Computed values

[r²SCAN] Y2CoAl [P6_3/mmc] (remark: the magnetic order is undecided): maximum magnetic moment on an individual atom = 1.04 μ_B, μ_0M_s = 0.00 T, modulus of the electron spin polarization P(EF) = 0.00 %, energy of the lowest non-ferromagnetic order relative to the ferromagnetic state = -3 meV per magnetic atom